Simulation summary

Task: estimate the rSCAN result for tetragonal V-Cu-Al compound VCuAl (P4/nmm).
Answer: near-Fermi-level density of states (DOS, window half-width ≈ 0.2 eV) 0.501 states/eV per atom

Task: estimate the mBEEF result for Ti2Pb3 (Fdd2).
Answer: near-Fermi-level density of states (DOS, window half-width ≈ 0.2 eV) 0.772 states/eV per atom

Q: What does TPSS give for MgHf2B6 (P6/mmm) (on the lattice of MgNb2B6)?
A: The near-Fermi-level density of states (DOS, window half-width ≈ 0.2 eV) is 0.149 states/eV per atom.

Task: estimate the MS0 result for rhombohedral Co-Al compound Co₃Al₂ (R-3m) (uniaxial strain ε = +1.6% along [0001]).
Answer: near-Fermi-level density of states (DOS, window half-width ≈ 0.2 eV) 0.231 states/eV per atom, spin polarisation near the Fermi level 59.38 % and largest single-site spin moment (m_max) 1.091 μ_B

Task: estimate the vdW-DF2 result for MgRuCuZn (Pmmm).
Answer: near-Fermi-level density of states (DOS, window half-width ≈ 0.2 eV) 0.448 states/eV per atom and average band velocity magnitude at E_F 4.077 10⁵ m/s

Task: estimate the rev-vdW-DF2 result for TiPtS2Te2 (P2/m).
Answer: near-Fermi-level density of states (DOS, window half-width ≈ 0.2 eV) 0.381 states/eV per atom

Q: What does MS-B86bl give for hexagonal Co-In compound CoIn₈ (P-62m)?
A: The near-Fermi-level density of states (DOS, window half-width ≈ 0.2 eV) is 0.450 states/eV per atom.

Task: estimate the vdW-DF3-opt2 result for monoclinic palladium tantalum fluoride PdTaF₆ (C2/m).
Answer: near-Fermi-level density of states (DOS, window half-width ≈ 0.2 eV) 0.674 states/eV per atom